First-principles data

formula	symmetry	method	result
LaSn2	Cmmm	r²SCAN	formation energy per atom -0.71 eV/atom
Rb3BAs2	C2/c	r²SCAN+rVV10	magnetization M 0.00 μB per atom
AgBiBr4	P2/c	r²SCAN+rVV10	D_calc 5.69 g/cm3; cohesive energy 2.61 eV/atom
barium hexafluoroantimonate	P-1	HSE06+D3	calculated E_gap 7.57 eV